Task: estimate the optB88-vdW result for molybdenum nitride (Mo<sub>2</sub>N) (P6<sub>3</sub>/mmc, No. 194) (remark: without LO-TO splitting).
Answer: ω<sub>max</sub>(Γ) 553 cm⁻¹

Q: What does HSE06 give for zirconium sulfide (Zr<sub>2</sub>S) (P6<sub>3</sub>/mmc, No. 194) ([0001] axis strained uniaxially by -0.75%) (remark: without LO-TO splitting)?
A: The ω<sub>max</sub>(Γ) is 335 cm⁻¹.

Task: estimate the r2SCAN result for GaAl<sub>4</sub>As<sub>3</sub>Bi<sub>2</sub> (R3m, No. 160) (remark: without LO-TO splitting).
Answer: ω<sub>max</sub>(Γ) 364 cm⁻¹

Q: What does r2SCAN give for AgPt intermetallic (P4/nmm, No. 129) (remark: without LO-TO splitting)?
A: The ω<sub>max</sub>(Γ) is 179 cm⁻¹.

Task: estimate the HSE06 result for rhenium boride (ReB) (Pnma, No. 62) (remark: without LO-TO splitting).
Answer: ω<sub>max</sub>(Γ) 754 cm⁻¹

Task: estimate the r2SCAN result for In2Ga4AsP3Sb2 (C2) (on the lattice of In2Al4AsP3Sb2) (remark: without LO-TO splitting).
Answer: ω<sub>max</sub>(Γ) 330 cm⁻¹

Q: What does rev-vdW-DF2 give for TaWS<sub>3</sub>Te (P3m1, No. 156) (remark: without LO-TO splitting)?
A: The ω<sub>max</sub>(Γ) is 386 cm⁻¹.

Q: What does PBEsol give for Sr<sub>2</sub>Ag<sub>2</sub>PAs (P-6m2, No. 187) (P = 3 GPa) (remark: without LO-TO splitting)?
A: The ω<sub>max</sub>(Γ) is 248 cm⁻¹.

Q: What does r2SCAN give for Mg<sub>2</sub>Si<sub>2</sub>GeO<sub>8</sub> (C2, No. 5) (remark: without LO-TO splitting)?
A: The ω<sub>max</sub>(Γ) is 795 cm⁻¹.

Q: What does PBEsol give for MgLu<sub>2</sub>SiO<sub>6</sub> (R-3, No. 148) (remark: without LO-TO splitting)?
A: The ω<sub>max</sub>(Γ) is 758 cm⁻¹.

Task: estimate the r2SCAN result for hafnium zirconium tantalum germanide (HfZrTa<sub>2</sub>Ge<sub>2</sub>) (I4mm, No. 107) ([110] axis strained uniaxially by -1%) (remark: without LO-TO splitting).
Answer: ω<sub>max</sub>(Γ) 248 cm⁻¹

Q: What does rVV10 give for lithium zirconium iodide (Li<sub>2</sub>ZrI<sub>6</sub>) (R-3, No. 148) (remark: without LO-TO splitting)?
A: The ω<sub>max</sub>(Γ) is 241 cm⁻¹.